Simulation summary

Within r2SCAN, Li2Al2Se3S (C2) is found to have a calculated density of 3.14 g/cc and a cohesive energy of 3.92 eV/atom.
GaMg₂PN₄ (Pmn2₁, orthorhombic) was studied in r²SCAN+rVV10, where its calculated density equals 3.90 g/cc, its E_hull (compound itself excluded from the hull) equals 35 meV/atom and its cohesive energy equals 4.70 eV/atom.
Within r2SCAN, Li2CaGeSe4 (I-42m) is found to have a calculated density of 3.98 g/cc, an E_hull (compound itself excluded from the hull) of 19 meV/atom and a cohesive energy of 3.64 eV/atom.
ordered Hf₀.₂₅Ti₀.₇₅ (P6₃/mmc, hexagonal) was studied in r2SCAN, where its calculated density equals 7.19 g/cc, its E_hull (compound itself excluded from the hull) equals 44 meV/atom, its cohesive energy equals 5.07 eV/atom and its electronic DOS g(E_F) equals 0.88 per eV per atom.
RhBaF₅ (C2/c, monoclinic) was studied in r2SCAN, where its calculated density equals 4.39 g/cc, its E_hull (compound itself excluded from the hull) equals 118 meV/atom and its cohesive energy equals 4.49 eV/atom.
Cd5SeS4 (I-4m2) was studied in r²SCAN+rVV10, where its calculated density equals 4.98 g/cc, its E_hull (compound itself excluded from the hull) equals 5 meV/atom and its cohesive energy equals 2.93 eV/atom.
Within r2SCAN, Ga₂Zr₄S (C2/m, monoclinic) is found to have a calculated density of 6.52 g/cc, an E_hull (compound itself excluded from the hull) of 30 meV/atom, a cohesive energy of 5.44 eV/atom and an electronic DOS g(E_F) of 0.69 per eV per atom.
Within PBEsol, α-WB is found to have a calculated density of 15.76 g/cc, an E_hull (compound itself excluded from the hull) of -81 meV/atom and an electronic DOS g(E_F) of 0.30 per eV per atom. Measurements on it find a density of 15.2 g/cm³ (298 K).
Within r2SCAN, IrRbS₂ (R-3m, rhombohedral) is found to have a calculated density of 6.73 g/cc, an E_hull (compound itself excluded from the hull) of -26 meV/atom and a cohesive energy of 4.27 eV/atom.
Within r²SCAN+rVV10, Cd₂Mg₂TeSe₃ (C2, monoclinic) is found to have a calculated density of 4.61 g/cc, an E_hull (compound itself excluded from the hull) of 49 meV/atom and a cohesive energy of 3.11 eV/atom.
Nb₄BaO₁₁ (P6₃22, hexagonal) was studied in r2SCAN, where its calculated density equals 5.25 g/cc, its E_hull (compound itself excluded from the hull) equals 22 meV/atom and its cohesive energy equals 6.69 eV/atom.
Be₂Ti₃ (P4/mbm, tetragonal) (no spin) was studied in r2SCAN, where its calculated density equals 3.86 g/cc, its cohesive energy equals 4.32 eV/atom and its electronic DOS g(E_F) equals 1.295 per eV per atom.
Within r²SCAN+rVV10, HgCu₂GeSe₃S (Cm, monoclinic) is found to have a calculated density of 6.31 g/cc, an E_hull (compound itself excluded from the hull) of 11 meV/atom, a cohesive energy of 3.34 eV/atom and an electronic DOS g(E_F) of 0.00 per eV per atom.
Within r²SCAN+rVV10, MgY₂BaO₅ (Pnma, orthorhombic) is found to have a calculated density of 5.65 g/cc, an E_hull (compound itself excluded from the hull) of 17 meV/atom and a cohesive energy of 6.49 eV/atom.
Fe₂Dy₃B₂N₃ (I4/mmm, tetragonal) (no spin) was studied in r2SCAN, where its calculated density equals 9.25 g/cc and its electronic DOS g(E_F) equals 0.348 per eV per atom.
Within r2SCAN, Ag3Sn3Ge2P6 (I-43m) is found to have a calculated density of 5.37 g/cc, an E_hull (compound itself excluded from the hull) of 57 meV/atom and a cohesive energy of 3.33 eV/atom.
Within HSEsol, Cd5BeSe6 (C2) (no spin) is found to have a calculated density of 5.65 g/cc.
Within r²SCAN+rVV10, CaCdSb2 (Pnma) is found to have a calculated density of 6.03 g/cc, an E_hull (compound itself excluded from the hull) of 20 meV/atom, a cohesive energy of 2.89 eV/atom and an electronic DOS g(E_F) of 0.04 per eV per atom.
Within r²SCAN+rVV10, fcc Cd is found to have a calculated density of 8.83 g/cc, a cohesive energy of 1.31 eV/atom and an electronic DOS g(E_F) of 0.337 per eV per atom. When Cd (P63/mmc) is measured, the cohesive energy is 27 kcal/mol, or 1.17 eV per atom (298 K). When Cd (hcp, P63/mmc) is measured, the density is 8642 kg/m³, or 8.642 g/cm³ (299 K).
Within r²SCAN+rVV10, Cr₂P (Imm2, orthorhombic) (no spin) is found to have a calculated density of 6.63 g/cc, a cohesive energy of 3.91 eV/atom and an electronic DOS g(E_F) of 1.017 per eV per atom.
ZrTi4TaN8 (Amm2) was studied in r2SCAN, where its calculated density equals 6.72 g/cc, its E_hull (compound itself excluded from the hull) equals 28 meV/atom, its cohesive energy equals 6.70 eV/atom and its electronic DOS g(E_F) equals 0.08 per eV per atom.
Ni₂EuSb₂ (I4/mmm, tetragonal) was studied in r²SCAN+rVV10, where its calculated density equals 8.44 g/cc, its E_hull (compound itself excluded from the hull) equals 29 meV/atom, its cohesive energy equals 4.17 eV/atom and its electronic DOS g(E_F) equals 0.56 per eV per atom.
Within r²SCAN+rVV10, TlGaSe2 (I4/mcm) is found to have a calculated density of 6.94 g/cc, an E_hull (compound itself excluded from the hull) of -81 meV/atom and a cohesive energy of 3.37 eV/atom. When it is measured, the density is 6.72 g/cm³ (TlSe type, high-pressure form II, directly measured density).
Within r2SCAN, RaB₂O₄ (Pbcn, orthorhombic) is found to have a calculated density of 4.89 g/cc, an E_hull (compound itself excluded from the hull) of 24 meV/atom and a cohesive energy of 6.40 eV/atom.
PbCa₃S₄ (Pm-3m, cubic) was studied in r²SCAN+rVV10, where its calculated density equals 3.96 g/cc, its E_hull (compound itself excluded from the hull) equals 19 meV/atom and its cohesive energy equals 4.76 eV/atom.
Within r²SCAN+rVV10, Ga₄HgAs₄S (R3m, rhombohedral) is found to have a calculated density of 5.85 g/cc, an E_hull (compound itself excluded from the hull) of 16 meV/atom and a cohesive energy of 3.22 eV/atom.
CuY₄Te₃ (Cmmm, orthorhombic) was studied in r2SCAN, where its calculated density equals 5.90 g/cc, its E_hull (compound itself excluded from the hull) equals 50 meV/atom, its cohesive energy equals 4.61 eV/atom and its electronic DOS g(E_F) equals 0.72 per eV per atom.
InRh₃Sc₂ (P-3m1, trigonal) was studied in r2SCAN, where its calculated density equals 8.67 g/cc, its cohesive energy equals 5.43 eV/atom and its electronic DOS g(E_F) equals 0.213 per eV per atom.
Within PBEsol, Hf₂BN (Cmcm, orthorhombic) is found to have a calculated density of 13.12 g/cc, an E_hull (compound itself excluded from the hull) of 41 meV/atom and an electronic DOS g(E_F) of 0.26 per eV per atom.
Pt₄Ni₅ (I4/mmm, tetragonal) was studied in r²SCAN+rVV10, where its calculated density equals 15.58 g/cc, its E_hull (compound itself excluded from the hull) equals 24 meV/atom, its cohesive energy equals 5.50 eV/atom and its electronic DOS g(E_F) equals 1.19 per eV per atom.
Within r2SCAN, Rh₄Mg₄La₃ (Immm, orthorhombic) is found to have a calculated density of 6.47 g/cc, an E_hull (compound itself excluded from the hull) of 43 meV/atom, a cohesive energy of 4.23 eV/atom and an electronic DOS g(E_F) of 0.42 per eV per atom.
Within r2SCAN, Rh₂NiMg₃ (Cmmm, orthorhombic) is found to have a calculated density of 6.49 g/cc, an E_hull (compound itself excluded from the hull) of 14 meV/atom, a cohesive energy of 3.81 eV/atom and an electronic DOS g(E_F) of 0.45 per eV per atom.